HSE06 gives a (110) film of Ti2ZnGe3 (about 8 Å thick (on the ordered crystal's own axes), with Hf for the outermost Ti) an electronic DOS in a window of about ±0.2 eV centered on the Fermi energy of 0.313 states/eV per atom.
r²SCAN predicts that a (1 0 0) slab of NiPtW (I4mm, No. 107) (6.8 Å thick) has an electronic DOS in a window of about ±0.2 eV centered on the Fermi energy of 0.704 states/eV per atom, a spin polarization around the Fermi energy of -9.01 % and a maximum atom-resolved spin moment of 0.611 μB.
vdW-DF2 predicts that ScPdIn2 (C2/m) has an electronic DOS in a window of about ±0.2 eV centered on the Fermi energy of 0.643 states/eV per atom.
GGA-PBEsol predicts that a (1 0 0) slab of RhNbBaAs₂ (I4̄m2, No. 119) (6.1 Å thick) has an electronic DOS in a window of about ±0.2 eV centered on the Fermi energy of 0.620 states/eV per atom.
HSE03 gives the (110) surface of MgZrRuRh (F-43m) (8.9 Å film) an electronic DOS in a window of about ±0.2 eV centered on the Fermi energy of 0.531 states/eV per atom.
EV93 gives a (1 1 0) slab of RhMnHf₂ (Fm3̄m, No. 225) (11.2 Å thick) an electronic DOS in a window of about ±0.2 eV centered on the Fermi energy of 0.641 states/eV per atom, a spin polarization around the Fermi energy of -35.56 % and a maximum atom-resolved spin moment of 2.754 μB.
HSE06 gives the (110) surface of Ni2AgCu5 (Pmm2) (4.2 Å film) an electronic DOS in a window of about ±0.2 eV centered on the Fermi energy of 0.362 states/eV per atom.
GGA-PBEsol predicts that a (101̄0) slab of anti-NiAs-type rhodium monoboride (5.8 Å thick) has an electronic DOS in a window of about ±0.2 eV centered on the Fermi energy of 0.232 states/eV per atom.
optB88-vdW gives a (0 1 0) slab of NbHf₂VC₄ (C2/m, No. 12) (4.7 Å thick) an electronic DOS in a window of about ±0.2 eV centered on the Fermi energy of 0.542 states/eV per atom.
WC gives a (1 1 0) slab of AuPt₃ (Pmmm, No. 47) (4.6 Å thick) (remark: doubtful) an electronic DOS in a window of about ±0.2 eV centered on the Fermi energy of 1.709 states/eV per atom.
r²SCAN predicts that a (0 0 1) slab of NbK₂Cl₂Br₄ (C2/m, No. 12) (11.8 Å thick) has an electronic DOS in a window of about ±0.2 eV centered on the Fermi energy of 1.113 states/eV per atom.
GGA-PBEsol predicts that a (1 1 0) slab of Heusler InNi₂Zr (6.6 Å thick) has an electronic DOS in a window of about ±0.2 eV centered on the Fermi energy of 0.612 states/eV per atom.
GGA-PBEsol gives a (111) film of VRu3 (about 9 Å thick) an electronic DOS in a window of about ±0.2 eV centered on the Fermi energy of 1.012 states/eV per atom.
optB86b-vdW predicts that the (100) surface of YGe (Pnma) (3.9 Å film) has an electronic DOS in a window of about ±0.2 eV centered on the Fermi energy of 1.154 states/eV per atom.
r2SCAN+SOC gives the (10-11) surface of Hf2Zr3N4 (P-3m1) (8.2 Å film) an electronic DOS in a window of about ±0.2 eV centered on the Fermi energy of 0.375 states/eV per atom.
MS-B86bl gives a film with its surfaces parallel to the (110) planes of Pd₃Te (approx. thickness 14 Å, Pt instead of the outermost Pd) (remark: doubtful: the cells may differ in a second way, such as a distortion that only some of them made, so their differences needn't come from the stated change) an electronic DOS in a window of about ±0.2 eV centered on the Fermi energy of 0.582 states/eV per atom.
r²SCAN gives a (1 0 0) slab of tetragonal Heusler Rh₂MnSb (4.1 Å thick) an electronic DOS in a window of about ±0.2 eV centered on the Fermi energy of 0.579 states/eV per atom, a spin polarization around the Fermi energy of 11.01 % and a maximum atom-resolved spin moment of 4.362 μB.
HSE06 predicts that the (001) surface of bct Sn (I4/mmm) (11.8 Å film) (remark: doubtful) has an electronic DOS in a window of about ±0.2 eV centered on the Fermi energy of 0.519 states/eV per atom.
HSE06 gives a (0 0 1) slab of ordered Ta₀.₂₅Nb₀.₇₅O₂ (Immm, No. 71) (3.5 Å thick) an electronic DOS in a window of about ±0.2 eV centered on the Fermi energy of 0.296 states/eV per atom.
r2SCAN+SOC gives Hf2PtGa2 (C2/m) an electronic DOS in a window of about ±0.2 eV centered on the Fermi energy of 0.629 states/eV per atom.
MS-PBEl predicts that a (1 0 0) slab of SnAg₂Au (I4̄m2, No. 119) (4.3 Å thick) (remark: doubtful) has an electronic DOS in a window of about ±0.2 eV centered on the Fermi energy of 0.326 states/eV per atom.
BLYP predicts that MoSi2-type PdTi₂ (I4/mmm, No. 139) has an electronic DOS in a window of about ±0.2 eV centered on the Fermi energy of 0.669 states/eV per atom and a mean Fermi speed of 3.979 10⁵ m/s.
HSE06 predicts that a film with its surfaces parallel to the (100) planes of platinum monoboride (approx. thickness 8 Å, Co instead of the outermost Pt) has an electronic DOS in a window of about ±0.2 eV centered on the Fermi energy of 0.153 states/eV per atom, a spin polarization around the Fermi energy of -22.78 % and a maximum atom-resolved spin moment of 1.810 μB.
HSE06 gives a (1 1 0) slab of Zn₂HfSc (Fm3̄m, No. 225) (6.9 Å thick) an electronic DOS in a window of about ±0.2 eV centered on the Fermi energy of 0.680 states/eV per atom.
optB88-vdW gives a film with its surfaces parallel to the (110) planes of ordered W₀.₅Mo₀.₅Ge₂ (approximately 9 Å thick) an electronic DOS in a window of about ±0.2 eV centered on the Fermi energy of 0.632 states/eV per atom.
LDA gives a (112̄0) slab of AlMn₄C₂As (P6̄m2, No. 187) (7.3 Å thick) an electronic DOS in a window of about ±0.2 eV centered on the Fermi energy of 0.697 states/eV per atom, a spin polarization around the Fermi energy of -31.97 % and a maximum atom-resolved spin moment of 2.576 μB.
GGA-PBEsol gives a (1 0 0) slab of CoRhSrSi₂ (I4̄m2, No. 119) (6.0 Å thick) (remark: doubtful) an electronic DOS in a window of about ±0.2 eV centered on the Fermi energy of 0.607 states/eV per atom.
LDA predicts that a (100) film of BaCuGe3 (about 9 Å thick (on the ordered crystal's own axes), with Au for the outermost Cu) (remark: doubtful) has an electronic DOS in a window of about ±0.2 eV centered on the Fermi energy of 0.285 states/eV per atom.
HSE06 predicts that a (112̄0) slab of Pd₃Co₅ (P3m1, No. 156) (5.2 Å thick) (remark: doubtful: the run may have ended in a false, metastable or unconverged electronic or spin state) has an electronic DOS in a window of about ±0.2 eV centered on the Fermi energy of 0.197 states/eV per atom, a spin polarization around the Fermi energy of 16.81 % and a maximum atom-resolved spin moment of 2.318 μB.
r²SCAN predicts that a (0 1 0) slab of Ir₂LaSrGe₄ (Amm2, No. 38) (4.4 Å thick) has an electronic DOS in a window of about ±0.2 eV centered on the Fermi energy of 0.528 states/eV per atom.
LDA predicts that a (1 1 0) slab of ordered LaP₀.₂Sb₀.₈ (I4/mmm, No. 139) (12.7 Å thick) has an electronic DOS in a window of about ±0.2 eV centered on the Fermi energy of 0.131 states/eV per atom.
r²SCAN gives a (1 1 0) slab of Ir₅Mo₄V (P4/mmm, No. 123) (3.9 Å thick) an electronic DOS in a window of about ±0.2 eV centered on the Fermi energy of 0.999 states/eV per atom.